DFT results

SrP [P-62m] | BSE on r2SCAN | P K-edge linear dichroism 0.56 Mb | BSE depth of the lowest-energy P K-edge XAS peak below the CBM 0.6 eV
ZnGeAsP [I212121] | BSE on r2SCAN | P K-edge linear dichroism 0.12 Mb | BSE depth of the lowest-energy P K-edge XAS peak below the CBM 0.2 eV
chalcopyrite BeGeP2 | BSE on r2SCAN | P K-edge linear dichroism 0.05 Mb | BSE depth of the lowest-energy P K-edge XAS peak below the CBM -0.2 eV
NaSc3H14P8O24 [P-1] | BSE on r2SCAN | P K-edge linear dichroism 0.65 Mb | BSE depth of the lowest-energy P K-edge XAS peak below the CBM 1.1 eV